* MoO₂Br₂ adsorbed on Br-precovered Mo(321) with 6.3 Br atoms per nm², 1.11 nm² cell: r2SCAN+rVV10//rev-vdW-DF2 (remark: the same calculation in rev-vdW-DF2 missed its lab check on clean surfaces; the layer rearranges into a higher form than its reference, and a lower one may exist) adsorption energy ΔE_ads (exothermic negative) -4.15 eV